According to PW91, platinum dialuminide (PtAl2) (No. 139) (under biaxial strain of -2% in the (001) plane) has a lowest Γ-point phonon frequency excluding acoustic modes (imaginary reported as negative) of 166.4 cm-1.
According to PET-OMAD-S (machine-learned potential), W2SiC (No. 123) has a lowest Γ-point phonon frequency excluding acoustic modes (imaginary reported as negative) of -127.6 cm-1.